Q: What does r2SCAN+rVV10 give for CsNiUSe$_{3}$ (Cmcm, no. 63)?
A: The site moments (Ni) is -0.84 μB and the site moments (U) is 1.95 μB.

Task: estimate the r2SCAN result for CsCrOsO$_{6}$ (P312, no. 149).
Answer: net magnetic moment 0.0 μB/atom